Calculated properties

NaK3OBr2 [#107] was studied in DFT-PBEsol (remark: doubtful: the cell and its end members may not have kept one structure), where its mixing enthalpy with respect to I4/mmm K4OBr2 and I4/mmm Na4OBr2 equals 38.65 meV/atom.

Na2K2OBr2 [#139] was studied in DFT (LDA) (remark: doubtful: the cell and its end members may not have kept one structure), where its mixing enthalpy with respect to I4/mmm K4OBr2 and I4/mmm Na4OBr2 equals 70.01 meV/atom.